Simulation summary

orthorhombic ordered In0.5Al0.5N (space group Pmn2_1, no. 31) by rSCAN => volume 13 Å³/atom